According to hybrid DFT (HSE06), an O vacancy with added H near the interface of amorphous Hf0.5Zr0.5O2 on amorphous SiO2 (0.3 Å into the amorphous Hf0.5Zr0.5O2 from interface 1) (remark: one site in one model; a lower structure may be missing; not checked against measurements) has a binding energy (positive if bound) relative to interstitial H 4.0 Å into the amorphous SiO2, Fermi level at mid-gap of amorphous Hf0.5Zr0.5O2 of 0.77 eV.